DFT results

Hf2ON2 (No. 139); HSE06; theoretical least direct gap: 3.37 eV; theoretical band gap with spin-orbit coupling: 3.04 eV; theoretical least direct gap with spin-orbit coupling: 3.27 eV
Y3Ru3Ga8 (No. 71), 99Ru nuclear gamma resonance (NGR) spectrum; r²SCAN; mean isomer shift against Ru metal: -0.39 mm/s
RaSc2F8 (No. 5); r²SCAN; distance to the next valence band: 0.07 eV
GdCuGe (No. 194); r²SCAN; mean Bader charge (Gd): 1.60 e; mean Bader charge (Cu): -0.44 e; mean Bader charge (Ge): -1.16 e
Sc3Mn2PdGe3 (No. 38); r²SCAN; elastic constant (C11): 171 GPa; elastic constant (C12): 58.1 GPa; elastic constant (C13): 82.2 GPa; elastic constant (C22): 172 GPa; elastic constant (C23): 65.2 GPa; elastic constant (C33): 179 GPa
Sc2MnPtC (P4/mmm); r²SCAN; shear modulus: 81.9 GPa; Young's modulus: 204 GPa; Poisson ratio: 0.24; density: 7.58 g/cm³; hydrostatic bulk modulus: 133 GPa; universal anisotropy index: 0.33
ScSe2 (No. 2); r2SCAN+rVV10 shifted to the HSE06 gap; refractive index at 589 nm (at 41° from a): 2.89; refractive index at 589 nm (at 29° from c): 3.11; refractive index at 589 nm (at 43° from b): 4.38
K2Tl2Te2Se (No. 12); r2SCAN+rVV10; volume: 37.5 Å³ per atom